Calculated properties

Zn4In2O7 (zinc indium oxide) (space group P6_3/mmc); r²SCAN+SOC; VB spin splitting 0.00 meV; k-linear spin-splitting coefficient of the valence band 0.00 eV Å; conduction-band spin splitting 0.00 meV; conduction band spin splitting parameter α_c 0.00 eV Å
K2ZnHfO4 (potassium zinc hafnium oxide) (space group I-4); r²SCAN+SOC; VB spin splitting 71 meV; conduction-band spin splitting 0.00 meV
C32H34 (space group P-1); r²SCAN+SOC; VB spin splitting 0.00 meV; k-linear spin-splitting coefficient of the valence band 0.00 eV Å; conduction-band spin splitting 0.00 meV; conduction band spin splitting parameter α_c 0.00 eV Å
Ac6MoO12 (actinium molybdenum oxide) (space group R-3); r²SCAN+SOC; VB spin splitting 0.00 meV; k-linear spin-splitting coefficient of the valence band 0.00 eV Å; conduction-band spin splitting 0.00 meV; conduction band spin splitting parameter α_c 0.00 eV Å
C2O6RbSc (space group C2/c); r²SCAN+SOC; VB spin splitting 0.00 meV; k-linear spin-splitting coefficient of the valence band 0.00 eV Å; conduction-band spin splitting 0.00 meV; conduction band spin splitting parameter α_c 0.00 eV Å
K3Os(SO2)(CN)4·H2O (space group P-1); r²SCAN+SOC; VB spin splitting 0.00 meV; k-linear spin-splitting coefficient of the valence band 0.00 eV Å; conduction-band spin splitting 0.00 meV; conduction band spin splitting parameter α_c 0.00 eV Å
SrHg2CdF8 (strontium mercury cadmium fluoride) (space group I-4m2); r²SCAN+SOC; VB spin splitting 1 meV; conduction-band spin splitting 0.00 meV
(H3O)F (space group Pnma); r²SCAN+SOC; VB spin splitting 0.00 meV; k-linear spin-splitting coefficient of the valence band 0.00 eV Å; conduction-band spin splitting 0.00 meV; conduction band spin splitting parameter α_c 0.00 eV Å
CaO3 (space group Aea2); r²SCAN+SOC; VB spin splitting 0.00 meV; conduction-band spin splitting 0.00 meV
Ba2InO3F (space group P4/nmm); r²SCAN+SOC; VB spin splitting 0.00 meV; k-linear spin-splitting coefficient of the valence band 0.00 eV Å; conduction-band spin splitting 0.00 meV; conduction band spin splitting parameter α_c 0.00 eV Å
CaPbLa2O6 (calcium lead lanthanum oxide) (space group R3); r²SCAN+SOC; VB spin splitting 0.00 meV; k-linear spin-splitting coefficient of the valence band 0.06 eV Å; conduction-band spin splitting 0.00 meV
GaAl4Sb5 (gallium aluminum antimonide) (space group Imm2); r²SCAN+SOC; VB spin splitting 0.00 meV; conduction-band spin splitting 4 meV